Calculated properties

[HSE06 (relaxed in HSE06)] interstitial hydrogen in amorphous indium gallium oxide (In:Ga = 1:5), E_F at CBM, ½H2 as reference state, 180-atom structure no. 7 (remark: a learned potential made the glass; the activation energy is too high, to judge by measurements): E_f + E_m (lowest formation energy, long-range migration barrier), q = +1 = 0.86 eV
[HSE06 (relaxed in HSE06)] an O vacancy in amorphous Ga-Zn oxide (Ga:Zn = 2:1), 168-atom sample no. 6, Fermi level at the conduction band minimum, against ½O2 (remark: a learned potential made the glass; not checked against measurements): E_f + E_m (lowest formation energy, long-range migration barrier), q = +2 = 5.17 eV
[HISS] an O vacancy in amorphous In-Ga-Zn oxide (In:Ga:Zn = 3:1:2), 168-atom sample no. 7, Fermi level at the conduction band minimum, against ½O2 (remark: a learned potential made the glass; not checked against measurements; the highest saddle's energy is only estimated): E_f + E_m (lowest formation energy, long-range migration barrier), q = +2 = 4.03 eV
[HISS] interstitial hydrogen in amorphous indium zinc oxide (In:Zn = 5:1), E_F at CBM, ½H2 as reference state, 174-atom structure no. 4 (remark: a learned potential made the glass; the activation energy is too high, to judge by measurements): E_f + E_m (lowest formation energy, long-range migration barrier), q = +1 = 0.29 eV
[r2SCAN] interstitial H in amorphous In-Ga oxide (In:Ga = 2:1), 180-atom sample no. 7, Fermi level at the conduction band minimum, against ½H2 (remark: a learned potential made the glass; the activation energy is too high, to judge by measurements): E_f + E_m (lowest formation energy, long-range migration barrier), q = +1 = -0.12 eV
[HISS] an O vacancy in amorphous In-Zn oxide (In:Zn = 2:1), 168-atom sample no. 5, Fermi level at the conduction band minimum, against ½O2 (remark: a learned potential made the glass; not checked against measurements; corrected for the glass's own relaxation): E_f + E_m (lowest formation energy, long-range migration barrier), q = +2 = 3.34 eV
[HSE06 (relaxed in HSE06)] an O vacancy in amorphous In2O3, 180-atom sample no. 6, Fermi level at the conduction band minimum, against ½O2 (remark: a learned potential made the glass; not checked against measurements; the highest saddle's energy is only estimated; corrected for the glass's own relaxation): E_f + E_m (lowest formation energy, long-range migration barrier), q = +2 = 2.38 eV
[HSE06] H interstitial in 2:1:2 (In:Ga:Zn) amorphous In-Ga-Zn oxide, sample mean, E_F at the conduction-band edge, referenced to ½H2 (remark: a learned potential made the glass; the activation energy is too high, to judge by measurements): E_f + E_m (lowest formation energy, long-range migration barrier), q = +1 = 0.05 eV
[DD-PBE0] O vacancy in a-InGaZnO4 (quench rate 270 K/ps), E_F at CBM, ½O2 as reference state, 168-atom structure no. 1 (remark: a learned potential made the glass; not checked against measurements; the highest saddle's energy is only estimated; corrected for the glass's own relaxation): E_f + E_m (lowest formation energy, long-range migration barrier), q = +2 = 4.80 eV
[r2SCAN] missing oxygen atom in amorphous In-Ga-Zn oxide with In, Ga and Zn in the atomic ratio 1:1:4, sample mean, E_F at the conduction-band edge, referenced to ½O2 (remark: a learned potential made the glass; not checked against measurements): E_f + E_m (lowest formation energy, long-range migration barrier), q = +2 = 3.48 eV
[r2SCAN] interstitial hydrogen in amorphous indium zinc oxide (In:Zn = 1:3), E_F at CBM, ½H2 as reference state, 153-atom structure no. 5 (remark: a learned potential made the glass; the activation energy is too high, to judge by measurements): E_f + E_m (lowest formation energy, long-range migration barrier), q = +1 = -0.08 eV
[r2SCAN] an O vacancy in amorphous In-Ga oxide (In:Ga = 1:2), 180-atom sample no. 8, Fermi level at the conduction band minimum, against ½O2 (remark: a learned potential made the glass; not checked against measurements; corrected for the glass's own relaxation; a lower path may be missing): E_f + E_m (lowest formation energy, long-range migration barrier), q = +2 = 3.82 eV